1. Hg2GeO4 (space group Fddd), sheet, 1 layer: PBE+D3(BJ) (remark: doubtful) cleaving energy 0.85 J m-2
2. CdI2-type magnesium diiodide (space group P$\bar{3}$m1), two-dimensional structure, 1 layer thick: LDA cleaving energy 0.14 J m-2
3. SnO (stannous oxide) (space group Pmn2$_1$), two-dimensional structure, 3 ML: rev-vdW-DF2 cleaving energy 0.31 J m-2
4. Hf1 Se2 Te2 Zr1 (space group Pm), two-dimensional structure, 1 layer thick: PBE+D3(BJ) cleaving energy 0.47 J m-2
5. Bi1 In1 Sb2 Te6 (space group Cm), two-dimensional structure, 2 ML: PBE+D3(BJ) cleaving energy 0.47 J m-2
6. C (carbon) (space group R$\bar{3}$m), two-dimensional structure, 1 layer thick: LDA cleaving energy 0.14 J m-2
7. S2 Se2 Sn1 Ti1 (space group P2/m), two-dimensional structure, 2 ML: PBE+D3(BJ) cleaving energy 0.40 J m-2
8. InGaSeTe (space group R3m), sheet, 1 layer: PBE+D3(BJ) cleaving energy 0.32 J m-2
9. In1 Sb1 Se3 (space group R3m), two-dimensional structure, 1 layer thick: rVV10 cleaving energy 0.40 J m-2
10. BeCl2 (space group P-3m1), sheet, 4 layers: PBE+D3(BJ) cleaving energy 0.23 J m-2
11. orthorhombic germanium(II) sulfide (space group Pnma), two-dimensional structure, 3 ML: LDA cleaving energy 0.59 J m-2
12. As$_2$S$_3$ (diarsenic trisulfide) (space group P2$_1$/c), two-dimensional structure, 1 layer thick: PBE+D3(BJ) cleaving energy 0.37 J m-2